DFT results

Q: What does LDA give for CrMnAs2 (Pnnm)?
A: The magnetic moment is 1.06 μB per atom.